When neutral oxygen at an interstitial site in trigonal Au₂Ba₅Sr₂ (space group #164) (vs. pure elements, 36 atoms/cell) is calculated with MACE-MPA-0 (machine-learned potential), the defect formation energy is -5.48 eV. We ran HSE06 on tetragonal Au₂NiZn (space group #99) (remark: doubtful: it includes the strain energy of another functional's geometry) and found that its ΔE_f is -0.09 eV per atom. We ran PBEsol on neutral nitrogen at an interstitial site in cubic K₂O₆TaZr (space group #225) (vs. pure elements, 30 atoms/cell) and found that its defect formation energy is 0.38 eV. When arsenic replacing selenium in rhombohedral Al₄CdP₄Se (space group #160) (1 out of 4) is calculated with HSE06 (remark: doubtful: the cells may be in different spin or electronic states, so their differences needn't come from the stated change), the theoretical largest spacing between adjacent energy levels near the Fermi level is 1.161 eV, the net spin magnetization integrated over the cell is 1 μB and the maximum atom-resolved spin moment is 0.311 μB. We ran r2SCAN on Ga3Al19In2Sb24 (space group P31m) (close pair) and found that its E_int of the pair (< 0 for attraction) is 0.074 eV. We ran HISS on orthorhombic Ge₂Hf₂Ru₃SiZr (space group #38) and found that its density of states N(E) averaged over approximately E_F ± 0.4 eV is 0.285 states/eV per atom. When monoclinic ordered Mg₀.₁₂₅Cd₀.₂₅Zn₀.₆₂₅O (space group #6) is calculated with SevenNet-l3i5 (machine-learned potential), the bulk modulus K is 119 GPa. We ran rVV10 on Pb substituting for V in 1T-VSe2 (space group P-3m1) (11.1% Pb) and found that its a is 3.514 Å, its lattice constant c is 6.053 Å, its average nearest-neighbor distance at the 6-coordinate dopant site is 2.815 Å and its relative change in volume per atom is 3.780 %. We ran LDA on the (110) surface plane of cubic CdGeLi₂ (space group #225) (slab thickness = 9.0 Å) and found that its theoretical band gap is 0.00 eV. When zirconium replacing tantalum in tetragonal AlNb₂Ta (space group #123) (1 out of 8) is calculated with r2SCAN+rVV10, the substitution energy is 0.39 eV. When tetragonal CuIn₄Pd₅ (space group #123) is calculated with PET-MAD-S 1.6 (machine-learned potential), the lowest zone-centre optic mode frequency (negative when imaginary) is 45.80 1/cm. When gallium replacing titanium in perovskite AlCTi₃ (1 out of 24) is calculated with HSE06, the density of states N(E) averaged over approximately E_F ± 0.4 eV is 0.447 states/eV per atom. We ran r2SCAN on a neutral Si vacancy in YIrSi (space group Pnma) (24-atom cell, from the pure elements) and found that its defect formation energy is 2.83 eV. When MgVGe (space group P4/nmm) is calculated with HSE12s, the density of states N(E) averaged over approximately E_F ± 0.4 eV is 0.470 states/eV per atom. When O substituting for N (next to 1 Al and 3 Ga) in Ga3AlN2P2 (space group P3m1) (1 in 8) is calculated with WC (remark: doubtful: it includes the strain energy of another functional's geometry), the substitution energy is -1.53 eV. When monoclinic Ge₄Pt₂Rh (space group #12) is calculated with SevenNet-0 (machine-learned potential), the polycrystalline shear modulus in the Voigt-Reuss-Hill approximation is 24.90 GPa, the isotropic Young's modulus in the Voigt–Reuss–Hill (VRH) scheme is 69.62 GPa, the VRH Poisson's ratio is 0.398, the v_L (polycrystal) is 3.669 km s⁻¹, the shear sound speed (polycrystalline) is 1.510 km s⁻¹ and the Debye characteristic temperature from elastic data is 197.8 K. When a neutral Au vacancy in AuAg4Ga (space group Amm2) (36-atom cell) is calculated with PBEsol, the density of states N(E) averaged over approximately E_F ± 0.4 eV is 0.276 states/eV per atom. We ran LDA on a neutral zinc monovacancy (site 2 of 3) in orthorhombic Mg₂Te₇Zn₅ (space group #44) (vs. pure elements, 28 atoms/cell) (remark: doubtful: it includes the strain energy of another functional's geometry) and found that its defect formation energy is 2.61 eV. When the (001) surface of Rh8Co (space group I4/mmm) (5.6 Å film) is calculated with PBEsol (remark: not the ground state), the electron spin polarization in an energy window around E_F is 7.15 % and the maximum atom-resolved spin moment is 1.655 μB. When the (100) surface of In4SbTe3 (space group I4/mmm) (15.3 Å film) is calculated with r2SCAN, the average distance from each atom to its closest neighbor is 3.030 Å, the geometric slab thickness excluding atomic radii is 12.93 Å and the min. internuclear distance is 2.937 Å. When lithium replacing palladium (12-fold site) in tetragonal GeInPd₅ (space group #123) (1 out of 20) is calculated with r2SCAN, the substitution energy is -0.41 eV. We ran r2SCAN on rhombohedral AuSbSn₂ (space group #166) and found that its mean atomic volume is 25.8 Å³ per atom. When Nb substituting for Hf in Hf3Pd4 (space group R-3) (1 in 12) is calculated with HSE06, the density of states N(E) averaged over approximately E_F ± 0.4 eV is 0.458 states/eV per atom. When a sheet of Sc2O2ClBr (space group Pmm2) (1 layer) is calculated with GW (G0W0@r2SCAN), the theoretical lowest direct band-gap energy E_dir is 7.177 eV. When orthorhombic MoSi₄Ta₇ (space group #74) (distant dopant pair) is calculated with MS0, the density of states N(E) averaged over approximately E_F ± 0.4 eV is 0.606 states/eV per atom. We ran LDA on Mg3ZnSe4 (space group I-42m) and found that its ΔE_f is -1.09 eV per atom. When Ti substituting for In in beta-InSe (space group P63/mmc) (1 in 16) is calculated with r2SCAN+D3(BJ), the substitution energy is 0.32 eV. When orthorhombic Al₃Ir₂La (space group #63) is calculated with PBEsol, the bulk modulus K is 132 GPa. We ran HSE06 on monoclinic PSiTe₂Y₄ (space group #10) and found that its ΔE_f is -1.57 eV per atom. When copper replacing nickel in monoclinic Al₄Co₂NiRu (space group #5) (1 out of 4) is calculated with vdW-DF2 (remark: doubtful: the run may have ended in a false, metastable or unconverged electronic or spin state), the electron spin polarization in an energy window around E_F is 2.21 %, the net spin magnetization integrated over the cell is 0.607 μB and the maximum atom-resolved spin moment is 0.143 μB. We ran HISS on the (001) surface of HfTi2VO8 (space group Immm) (9.9 Å film) and found that its net magnetic moment μ is 0.08 μB per atom. We ran HSE06 on the (110) surface plane of tetragonal AuCu₄ (space group #139) (slab thickness = 5.8 Å) and found that its density of states N(E) averaged over approximately E_F ± 0.2 eV is 0.236 states/eV per atom.